Computed values

gas-phase dissociative ionization e⁻ + Zr(OtBu)4 → Zr(OtBu)3 + OtBu⁺ (rearranged) + 2 e⁻ / PBE0-D3(BJ)//ωB97X-D3(BJ) (remark: not checked against measurements) / thermodynamic threshold (T = 0 K) 10.78 eV
inward transport of atomic fluorine at the CoSi2 (111) facet terminated by silicon, adsorbed fluorine at 4.0 atoms per nm² (2 per cell), only the most loosely bound atom below the surface, moving from its most favorable site at most 2.58 Å deep to the most favorable one between 2.58 and 5.16 Å deep / RPBE on rescaled rev-vdW-DF2 geometries (remark: not checked against measurements; the thin clean slab is slightly more stable with its upper planes slid; metastable, as a structure with a displaced host atom lies lower; a whole plane shifted sideways, so it may depend on the slab's size; a lower minimum on the outer side makes the barrier from there higher; the saddle leads to a state with a displaced host atom) / overall energy barrier without zero-point correction 0.56 eV
bixbyite indium oxide, P_O, total magnetization (μB): 1 for q = +2, 0 for q = +1 / HSE06 + one-dimensional multiphonon theory (remark: it has rearranged away from the named sites; one charge is never the lowest (negative U); the host also self-traps holes; the repulsion is overstated; such values missed their lab check badly, and real capture can be far faster) / hole trapping cross-section at 300 K, direct multiphonon mechanism, trap charge +1 before capture 9.9e-24 cm² / hole trapping cross-section at 450 K, direct multiphonon mechanism, trap charge +1 before capture 1.6e-22 cm² / direct multiphonon hole capture coefficient at 300 K for the defect in charge state +1 5.1e-17 cm³/s / Ea of the hole-capture cross-section σp(T) around 300 K (initial charge state q = +1) 0.18 eV
gas-phase EI fragmentation pathway MnBr(CO)5 + e⁻ → Mn(CO)5 + Br⁺ + 2e⁻ / B2GP-PLYP-D3(BJ)//ωB97X-D3(BJ) (remark: not checked against measurements; the double hybrid and the other functionals disagree) / thermodynamic threshold (T = 0 K) 13.79 eV
reactant complex of the gas-phase oxidative addition Ru(dmbd)(CO)2 + HCl → RuH(dmbd)Cl(CO)2, singlet; dmbd: 2,3-dimethylbutadiene / ωB97X-D3(BJ) / Cl–H distance (bond broken in the reaction) 1.28 Å / Mayer bond order of the Cl–H bond broken in the reaction 0.95 / d(Ru–Cl) for the bond formed by the reaction 2.56 Å / Mayer bond order of the Ru–Cl bond formed in the reaction 0.34 / d(Ru–H) for the bond formed by the reaction 3.08 Å / Mayer bond order of the Ru–H bond formed in the reaction 0.00
NiSi2 (nickel disilicide) (No. 225), slip by 1/2[1-10] on the (111) plane, 1.56 Å between the planes across the cut, 3% out-of-plane tensile strain, constant-stress enthalpy including the work term of the normal load / RPBE on r²SCAN geometries (remark: not checked against measurements; the true top may lie between two points) / unstable SFE with both in-plane and out-of-plane relaxation 376 mJ/m²
HfO2 in the tetragonal P42/nmc structure with Tm replacing 12.5% of the cations, charge-balanced by vacancies on 3.12% of the O sites, no applied stress, one SQS realization with cell contents Hf28Tm4O62 / r²SCAN+rVV10 (remark: the tetragonal cell is distorted, and is tetragonal only on average; the atoms moved further after the cell was relaxed, which leaves some stress; nearer to cubic than to tetragonal) / mean Bader charge on Tm atoms 2.23 e / mean Bader charge on Hf atoms 2.73 e / mean Bader charge on O atoms -1.38 e
aqueous cleavage of the Si-O bond of Si(OH)2-O in the ring Si(OH)2O(Si(OH)2O) (a cluster model of strained SiO2) by F⁻, plus 3 explicit H2O, etchant conc. 1 M, proceeding associatively / ωB97M-V/C-PCM//B3LYP-D4 (remark: this method missed its lab check) / Gibbs free energy barrier at 25 °C (largest rise from the reactants or any preceding minimum) 20.1 kJ mol⁻¹ / common logarithm of the transition-state theory (TST) rate per bond per second in 1 molar etchant at 25 °C 9.3
amorphous Si46N32C26H28 (SiCN:H, [H] = 21 at.%), one Kr atom, at the diffusion bottleneck of one supercell, ring containing 8 Si, 4 C and 4 N, centred 1.57 Å from the nearest atom of the undistorted network, closest approach Kr···H 2.20 Å / r²SCAN+rVV10 (remark: not checked against measurements; the glass is a bond-switching model) / gas permeation barrier, taken as the maximum insertion energy along the easiest path through the glass with respect to the free gas 2.68 eV / migration barrier from the lowest-energy site to the highest saddle point on the most favorable path through the glass 3.02 eV / zero-point vibrational energy correction to the permeation barrier height 0.02 eV
SiF4 adsorption complex on an isolated two-dimensional MoS2 single layer, associative (non-dissociative) adsorption at 0.72 nm⁻² / r²SCAN+rVV10 / slab deformation energy 0.00 eV / ΔE_def of the adsorbate 0.00 eV / E_int between the deformed adsorbate and surface -0.25 eV / nonlocal dispersion contribution to the adsorption energy -0.17 eV / zero-point energy change upon adsorption (ΔZPE) 0.01 eV / maximum harmonic frequency of the adsorbate 1018 1/cm
Ru (0001), bare, reaction RuO4 → RuO3* + O* at a full inhibitor layer of N,N-dimethylaniline (bound by PhNMe2 → C8H10N* + ½ H2; 1.9 per nm²), slab cell with a surface area of 1.57 nm² / optB88-vdW//r²SCAN+rVV10 (remark: not checked against measurements; from a constrained structure, not a true saddle; other bonds change too; the inhibitors move aside, over an unknown barrier) / apparent activation energy relative to the separated reactants -2.38 eV / change in transition-state energy on inhibition, inhibited minus uninhibited, most favourable site on each surface 2.18 eV
TiSi2 (titanium disilicide) (No. 70), In diffusing by the vacancy mechanism, on the Si sublattice, in a pair with one Si vacancy, cell setting with a < b < c / optB86b-vdW on r²SCAN geometries (remark: not checked against measurements) / impurity–vacancy binding energy (positive if attractive) 0.43 eV